PBE0-D3(BJ)//ωB97X-D3(BJ) run on electron-impact ion-pair formation from gas-phase HfCl2(NH2) yielding HfCl2⁺ and NH2⁻ (remark: not checked against measurements) finished: reaction threshold energy from thermochemistry at 0 K = 11.43 eV
CCSD(T)//ωB97X-D3(BJ) run on gas-phase dissociative ionization e⁻ + MgCp → Mg⁺ + Cp + 2 e⁻ (remark: not checked against measurements) finished: reaction threshold energy from thermochemistry at 0 K = 9.61 eV
ωB97M-V//ωB97X-D3(BJ) run on Br-atom loss on electron ionization of gaseous WCl3Br (products: WCl3⁺ + Br + 2 e⁻) (remark: not checked against measurements; a ground state's spin is unsure) finished: reaction threshold energy from thermochemistry at 0 K = 11.41 eV
B2GP-PLYP-D3(BJ)//ωB97X-D3(BJ) run on gas-phase dissociative ionization e⁻ + AlCl(NMe2) → AlCl⁺ + NMe2 + 2 e⁻ (remark: not checked against measurements) finished: reaction threshold energy from thermochemistry at 0 K = 11.09 eV
CCSD(T)//ωB97X-D3(BJ) run on the gas-phase ion-pair formation e⁻ + FeOCl2 → FeCl2⁺ + O⁻ + e⁻ (remark: not checked against measurements; some of this molecule's thresholds have a large triples correction) finished: reaction threshold energy from thermochemistry at 0 K = 11.13 eV
PBE0-D3(BJ)//ωB97X-D3(BJ) run on gas-phase dissociative electron attachment e⁻ + AlMe(PH3) → Al(PH3) + CH3⁻ (remark: not checked against measurements) finished: reaction threshold energy from thermochemistry at 0 K = 2.73 eV
B2GP-PLYP-D3(BJ)//ωB97X-D3(BJ) run on gas-phase ion-pair formation e⁻ + Zn(NEtMe)2 → Zn(NEtMe)⁻ + NEtMe⁺ (rearranged) + e⁻ (remark: not checked against measurements) finished: reaction threshold energy from thermochemistry at 0 K = 6.93 eV
B2GP-PLYP-D3(BJ)//ωB97X-D3(BJ) run on the gas-phase ion-pair formation e⁻ + SnH3(SiH3) → SnH3⁻ + SiH3⁺ + e⁻ (remark: not checked against measurements) finished: reaction threshold energy from thermochemistry at 0 K = 9.05 eV